{"formula": "CO adsorbed on the clean Pt(111) surface", "case": "molecularly adsorbed at 0.94 per nm²", "xc": "vdW-DF2", "shortest bond from adsorbate C to surface Pt [Å]": 2.17}